| Formula | Symmetry | Case | Functional | Remark | Electrical resistivity at 300 K [μΩ·cm] | expt. |
|---|---|---|---|---|---|---|
| monoclinic TaMoW<sub>2</sub> | P2/m, no. 10 | - | PBEsol | - | 4 | - |
| orthorhombic TaVW<sub>2</sub> | Imm2, no. 44 | with the lattice vectors of TaNbW<sub>2</sub> | r²SCAN | - | 14 | - |
| YAu2Al3 | P6/mmm | - | PBEsol | - | 17 | - |
| ScPt6Zn | P4/mmm | - | r²SCAN | - | 19 | - |
| NbO-type molybdenum mononitride | - | - | r²SCAN | - | 26 | - |
| rutile ruthenium dioxide | - | strained +3.38% in shear between [100] and [001] | PBEsol | - | 39 | unstrained RuO2 (P42/mnm): resistivity 50 μΩ cm (approximate value) |
| Ba2In3Sn | Cm | on the lattice of Sr2In3Sn | PBEsol | - | 92 | - |
| tetragonal TiTaAl<sub>6</sub> | P4/mmm, no. 123 | - | r²SCAN | - | 16 | - |
| Rh3Ge2 | P-3m1 | - | PBEsol | - | 6 | - |
| CaYS2 | P63/mmc | - | PBEsol | - | 25 | - |
| Ti2CN | I41/amd | - | r²SCAN | - | 15 | - |
| tetragonal LaIrGe | P4/nmm, no. 129 | - | PBEsol | doubtful | 64 | - |
| Ta2Nb3HfC6 | P3m1 | on the lattice of Ta2Nb3VC6 | r²SCAN | - | 23 | - |
| Sr3InO | Pm-3m | -1% biaxial strain in the (001) plane | r²SCAN | - | 66 | - |
| HfPd5Zn | P4/mmm | - | PBEsol | - | 12 | - |
| orthorhombic Ca<sub>2</sub>ZnSi | Amm2, no. 38 | - | PBEsol | - | 34 | - |